DFT results

Si (Fd-3m), ordered alloy with Te substituting for 1 of 16 Si atoms, neutral Si15Te supercell, space group F-43m
functional: RPBE
average lattice parameter a referred to the host unit cell: 5.562 Å

β-N4Si3, substitutional H on the N site, neutral defect at the 2c nitrogen position on the 3-fold axis, hydrogen off-site after relaxation, 1e20 defects per cm³, direction-averaged
functional: PBEsol (partly with r2SCAN force constants) + T-matrix and Boltzmann transport
remark: the same calculation in r2SCAN missed its lab check; this method makes the pure crystal's conductivity far too high; rough, as an atom is too loosely held to be harmonic
additional thermal resistivity at 300 K: 9.8 m K/kW

amorphous InGaZnO4 quenched at 3 K/ps, O atom (bonded to 1 In, 2 Ga and 1 Zn at 1.91 to 2.13 Å), defect-free, melt-quenched sample 1
functional: DFT (r2SCAN)
remark: such values missed their lab check; a learned potential made the glass; the sign means little, as η is near 1
¹⁷O NMR quadrupolar coupling parameter C_Q: 3.26 MHz
quadrupolar asymmetry parameter η_Q: 0.91

aqueous cleavage of the Ga-O bond of [Ga(H2O)5-OH2]³⁺ by water, extra explicit H2O: 3, medium: pure water, reaction: water exchange
functional: LC-ωPBE-D3(BJ)/SMD//B3LYP-D4
remark: this method missed its lab check; continuum solvation is poor at so high a charge
Gibbs free energy of the reactant complex relative to the separated reactants at 25 °C: -41.4 kJ mol⁻¹
G(TS) − ΣG(isolated reactants) for Ga–O bond cleavage at 25 °C: 6.1 kJ mol⁻¹
product-complex free energy at 25 °C, referenced to the free reactants: -36.6 kJ mol⁻¹

reaction Co(iPr-amd)2* → Co(iPr-amd)* + iPr-amd* on Al/Co-terminated CoAl(110), iPr-amd: N,N'-diisopropylacetamidinate
functional: r2SCAN+rVV10//rev-vdW-DF2
remark: the same calculation in rev-vdW-DF2 missed its lab check; the energy of spin polarization is rev-vdW-DF2's; the program warned about an electronic state; the saddle has no imaginary mode on a rigid slab; may be off by tenths of an eV, from the treatment of spin; may be bound too weakly, as this method favours another spin; may be too high, as its change with spin is borrowed; DFT didn't follow the whole path; the slab's lower magnetic state isn't used
forward barrier E_a,fwd, referenced to the adsorbed reactant: 0.31 eV

OH* → H* + O* on Ru(10-15)
functional: rev-vdW-DF2
remark: not checked against measurements
reaction energy at infinite separation of the adsorbed species: -0.39 eV

N vacancy in the interfacial region of pseudomorphic Al0.25Ga0.75N on GaN(0001), 6.1 Å into the Al0.25Ga0.75N from interface 1, the Ga-face (0001) of GaN against Al0.25Ga0.75N, site bonded to 1 Al + 3 Ga
functional: hybrid DFT (HSE06)
remark: one site in one model
total spin magnetization in charge state -1: 0.00 μ_B
nearest Ga–Ga spacing across the vacancy for q = -1: 2.69 Å

FE HfO2 (orthorhombic, Pca21, (001) orientation) contacted on both sides by TaN(001) electrodes shorted together, 8 cation planes thick, rock-salt TaN strained to fit the film, abrupt single-domain model, polarization counted from cubic fluorite, at the interface that the polarization points toward
functional: r2SCAN+rVV10
remark: not checked against measurements; the electrode is strained by up to 6.4%; an electrode reconstructed; the film reconstructed here
2D density of O(film)···Ta(electrode) close contacts: 7.6 per nm²
minimum d(O–Ta) across the interface (film O, electrode Ta): 2.03 Å
avg. contact length, film O to electrode Ta: 2.07 Å
2D density of Hf(film)···N(electrode) close contacts: 7.6 per nm²
minimum d(Hf–N) across the interface (film Hf, electrode N): 2.13 Å
avg. contact length, film Hf to electrode N: 2.25 Å